Simulation summary

RhAs2 in P21/c
functional: hybrid DFT (HSE06)
calculated minimum direct energy gap: 0.779 eV
lab value: optical gap = 1.15 eV (300 K, direct)